Calculated properties

RPBE on r²SCAN geometries run on clean Si0.5Ge0.5(100)-p(2×2) surface with buckled dimers, one impact of a neutral 5 eV H atom, incident along the normal, aimed at a point 0.1 Å from the highest Si atom, on a line that passes 0.10 Å from Si 0.9 Å below the top and 1.97 Å from Ge 3.1 Å below the top, slab at 0 K, at the moment of the greatest force on the projectile (remark: not checked against measurements; one trajectory, not a mean) finished: E_pot − E_pot(slab at rest, projectile at ∞) = 4.93 eV
r2SCAN run on a-Ga-Zn-O (cation ratio Ga:Zn = 1:2), Zn atom (bonded to 4 O; 3.91 Å from the defect) at interstitial H (charge +1; as a hydroxyl; nearest metals Ga at 2.4 Å, Zn at 2.4 Å, Zn at 2.5 Å, Zn at 2.9 Å and Zn at 3.0 Å) (remark: such values missed their lab check; a learned potential made the glass; includes a lasting rearrangement of the glass) finished: ⁶⁷Zn NMR quadrupolar coupling parameter C_Q = 28.4 MHz, asymmetry parameter η of the electric field gradient tensor = 0.57
r2SCAN run on ZrSiO4 (I41/amd), H_i-H_i complex, charge 0, C2 symmetry, atom: one of the defect's two H, with 1 H and 1 Zr as neighbours finished: H-H-Zr angle = 80 deg
r2SCAN run on TiC (Fm-3m), P trapped at a vacancy of Ti, P next to 4 C, host C displaced off the lattice sites finished: smallest ħω of the three localized P modes in a rigid host lattice = 56 meV, second-lowest of the three local vibrational mode energies of P (host atoms fixed) = 59 meV, highest of the three localised-mode energies of phosphorus (frozen host) = 69 meV
rev-vdW-DF2 run on the reaction SiHCl3* → SiHCl2* + Cl* on Ni/Si-terminated NiSi(111) precovered with 1.9 Me-amd per nm², 1.54 nm² cell, Me-amd: N,N'-dimethylacetamidinate (remark: this method missed its lab check on clean surfaces' barriers; the layer rearranges into a higher form than its reference, and a lower one may exist; the search may have missed a lower arrangement of the layer; the path may rise further; only an estimate, as no saddle converged) finished: ETS − EIS, with the adsorbed reactant as initial state = 0.74 eV, Ea,rev (from separately adsorbed products) = 1.91 eV, energy of the activated complex relative to the reactant in the gas phase = 0.13 eV
r²SCAN molecular dynamics run on pristine Cu(111) after an uptake of 9.1 H atoms nm⁻², recoil ejection of Cu from the surface, one trajectory following a 5.27 eV push of Cu directly away from the surface along its normal, 9 Cu-Cu and 2 Cu-H bonds holding it, 0.93 Å beneath the uppermost atom, 0.66 nm² cell at 0 K finished: height of the Cu atom above its initial position at 13.99 fs = 0.55 angstrom, height of the Cu atom above its initial position at 27.19 fs = 1.06 angstrom, height of the Cu atom above its initial position at 40.39 fs = 1.53 angstrom, height of the Cu atom above its initial position at 55.79 fs = 2.02 angstrom, height of the Cu atom above its initial position at 73.39 fs = 2.51 angstrom, height of the Cu atom above its initial position at 97.59 fs = 3.01 angstrom
r2SCAN run on O-deficient site (V_O) with added H close to the a-SiO2/a-InGaZnO4 interface, in the amorphous InGaZnO4, 6.4 Å away from interface 1 (remark: one site in one model; the defect moves or rebonds away from this site; a lower structure may be missing; the passivant doesn't stay bonded at the defect; includes a wider rearrangement of the stack; an unsure charge correction; its depth differs with its charge; not checked against measurements) finished: ΔE of the passivation reaction with H2 molecules as reference, EF = midgap of a-InGaZnO4 (ΔE < 0 exothermic) = -1.24 eV
HISS run on rutile (TiO2), Cr_Ti center, total magnetization (μB): 0 for q = +2, 1 for q = +1 (remark: a lower electronic state was found; depends on the cell's size; such values missed their lab check) finished: vertical photoluminescence energy for electron capture at charge +2 = 2.50 eV